Computed values

amorphous InGaZnO$_{4}$ generated with a cooling rate of 270 K/ps, In atom (bonded to 6 O; to 5 O without the defect; 3.96 Å from the defect) at interstitial H (charge +1; as a hydroxyl; nearest metals Ga at 2.4 Å, Zn at 2.6 Å, Ga at 2.6 Å, In at 2.7 Å and In at 2.7 Å) | LAK on r²SCAN geometries (remark: such values missed their lab check, which had only other elements; a learned potential made the glass) | indium-115 quadrupolar coupling C_Q 255 MHz